Simulation summary

* SrPbO2 [Pmmn]: r2SCAN+rVV10 (remark: doubtful) hole conductivity effective mass (directional harmonic mean) 1.451 m0